{"compound": "tetragonal B7 Cu16 In8 Se32 Y1", "space_group": "P4̄, tetragonal", "system": "temperature: 300, mass of: Y, mass: 10.8", "method": "Boltzmann equation in r2SCAN, with Y's mass set to 10.8", "share of the lattice thermal conductivity that is tunnelling between modes at 300 K by the Boltzmann equation in r2SCAN, with one element's mass changed [%]": 27.60, "share of the heat-carrying phonons' scattering that is by four-phonon collisions at 300 K by the Boltzmann equation in r2SCAN, with one element's mass changed [%]": 12.2, "free path beyond which half of the heat is carried at 300 K by the Boltzmann equation in r2SCAN, with one element's mass changed [nm]": 59.5, "lattice thermal conductivity along a at 300 K by the Boltzmann equation in r2SCAN, with one element's mass changed [W/(m K)]": 1.00, "lattice thermal conductivity along b at 300 K by the Boltzmann equation in r2SCAN, with one element's mass changed [W/(m K)]": 1.00, "lattice thermal conductivity along c at 300 K by the Boltzmann equation in r2SCAN, with one element's mass changed [W/(m K)]": 1.05}